At the PBEsol level, Si: silicon with 2 Al and 1 As added, and 1 Si removed, in charge state +2, structure 614f8e shows an energy from the start of 0.20 eV.